DFT results

| Compound | Symmetry | Theory | Remark | Formation energy [eV per atom] |
|---|---|---|---|---|
| PtCuF₆ | R3̄ | r2SCAN+rVV10 | doubtful: it includes the strain energy of another functional's geometry | -1.6 |
| SnCuNb | Pnma | HSE06 | doubtful: it includes the strain energy of another functional's geometry | -0.1 |